FeB-type MnB (space group Pnma) | r2SCAN, under hydrostatic pressure | B (hydrostatic compression) 268 GPa
trigonal In2MgC2 (space group P-3m1) | r2SCAN, under hydrostatic pressure | B (hydrostatic compression) 90.5 GPa
Sr3AsN (space group Pm-3m) | r2SCAN, under hydrostatic pressure | B (hydrostatic compression) 52 GPa